We ran DFT (r2SCAN) on GaNb (space group Cmcm) ((010)-plane biaxial strain: -1%) and found that its average band velocity magnitude at EF is 4.631 10⁵ m/s, its energy difference ΔE with respect to the unstrained lattice is 3.514 meV atom⁻¹ and its average in-plane normal stress (+ tensile, − compressive) is -3.412 GPa.
When RhRuTa2 (space group P4/mmm) is calculated with DFT (r2SCAN) (remark: doubtful), the average band velocity magnitude at EF is 3.709 10⁵ m/s.
We ran rSCAN on ZrTiPdIn (space group P4mm) (remark: doubtful) and found that its average band velocity magnitude at EF is 2.950 10⁵ m/s.
We ran DFT (PBEsol) on Au3Ir (space group Pm-3m) and found that its average band velocity magnitude at EF is 3.885 10⁵ m/s, its polycrystalline shear modulus in the Voigt-Reuss-Hill approximation is 28.27 GPa, its polycrystalline Young's modulus (Hill) is 81.26 GPa, its elastic stiffness coefficient c11 is 232.3 GPa, its elastic stiffness coefficient c12 is 208.1 GPa and its elastic stiffness coefficient c44 is 49.27 GPa.
We ran DFT (r2SCAN) on SnTe (space group P42/mmc) (remark: doubtful) and found that its average band velocity magnitude at EF is 5.934 10⁵ m/s.
We ran DFT (PBEsol) on AgBa2Cu (space group P4/mmm) (remark: doubtful) and found that its average band velocity magnitude at EF is 3.923 10⁵ m/s.
We ran HISS on AgCuIn2 (space group Pm) (remark: doubtful) and found that its average band velocity magnitude at EF is 10.50 10⁵ m/s.
When LuLaC2 (space group R-3m) (on the lattice of LuLaO2) is calculated with DFT (r2SCAN) (remark: doubtful), the average band velocity magnitude at EF is 2.615 10⁵ m/s.